H-terminated Si(110) (one H per surface Si atom), etch step (*Si)(*SiH)2SiBr + HF(g) → (*Si)(*SiH)SiBrF + *SiH2 (HF breaking the Si-Si chain bond), 1.25 nm² surface cell by r2SCAN+rVV10 (remark: its k-points omit Γ, so the gap may be too wide) => highest occupied level of the slab (before the step, relative to vacuum) -5.47 eV, lowest unoccupied level of the slab (before the step, relative to vacuum) -3.39 eV